Q: What does DFT (PBEsol) give for the Ta_Mo defect (next to 2 S, 1 Se and 3 Te) in a sheet of Mo4SeS3Te4 (1/16 substitution)?
A: The ΔE_sub is -0.28 eV.

Q: What does r2SCAN meta-GGA give for the Ni_Al defect (next to 1 As and 3 P) in Al2Ga3P3As2 (Cm, No. 8) (1/6 substitution)?
A: The ΔE_sub is 2.23 eV.

Task: estimate the MACE-MPA-0 (machine-learned potential) result for Si substituting for N in Al6C3N2 (R-3m) (1 in 6).
Answer: ΔE_sub 4.73 eV

Task: estimate the r2SCAN meta-GGA result for the Sb_Si defect (site 3 of 4) in SiC (carborundum) (Cm, No. 8) (1/16 substitution) (remark: doubtful).
Answer: ΔE_sub 4.26 eV

Task: estimate the PET-OMat-S (machine-learned potential) result for the Br_Se defect in Ga4TeSeS2 (P3m1, No. 156) (1/4 substitution) (remark: doubtful: it includes the strain energy of another functional's geometry).
Answer: ΔE_sub 0.64 eV

Task: estimate the DFT-LDA result for the O_Cl defect in CsHClF (Ima2, No. 46) (1/8 substitution) (remark: doubtful: it includes the strain energy of another functional's geometry).
Answer: ΔE_sub 2.22 eV

Task: estimate the optB88-vdW result for the P_Te defect (3-fold site) in SnSb2S2Te2 (R3m, No. 160) (1/8 substitution) (remark: doubtful: it includes the strain energy of another functional's geometry).
Answer: ΔE_sub 0.52 eV

Task: estimate the DFT (PBE) result for the F_O defect in tetragonal lanthanum oxide chloride (P4/nmm, No. 129) (1/8 substitution).
Answer: ΔE_sub 1.17 eV

Q: What does DFT (PBE) give for S substituting for As in InGaAsSb (P3m1) (1 in 9) (remark: doubtful: it includes the strain energy of another functional's geometry)?
A: The ΔE_sub is -0.12 eV.

Q: What does DFT (PBE) give for the In_Sn defect in SnTiS4 (Imma, No. 74) (1/6 substitution) (remark: doubtful: it includes the strain energy of another functional's geometry)?
A: The ΔE_sub is -0.07 eV.

Task: estimate the PBE+D3(BJ) result for the P_S defect in 2H-moly disulfide (P63/mmc, No. 194) (doped at 1 in 16, biaxially strained by +0.75% in the (0001) plane).
Answer: ΔE_sub 1.70 eV

Task: estimate the SevenNet-l3i5 (machine-learned potential) result for Pt substituting for Ni in CoNiSi4 (R-3m) (1 in 4).
Answer: ΔE_sub -0.06 eV